formula & case & theory & remark & E − E$_V$ of amorphous HfO$_2$ for the vertical +2 → +1 transition [eV] & E$_{relax}$ after vertical transition (+2 → +1) [eV] & E − E$_V$ of amorphous HfO$_2$ for the vertical +1 → +2 transition [eV] & E$_{relax}$ after vertical transition (+1 → +2) [eV] & mass-weighted structural difference between the equilibrium geometries in charge states +2 and +1 [amu^½ Å] \\
\hline
oxygen vacancy (V_O) close to the interface between amorphous HfO$_2$ and amorphous Al$_2$O$_3$ & 5.0 Å into the amorphous Al2O3 from interface 1, at a site bonded to 3 Al & HSE06 & one site in one model; a metastable level; includes a wider rearrangement of the stack; a lower state of another sort isn't counted; not converged with the cell's size; an unsure charge correction; a lower structure may be missing; this method missed its lab check; includes rebonding & 5.35 & 1.51 & 1.62 & 2.22 & 5.7 \\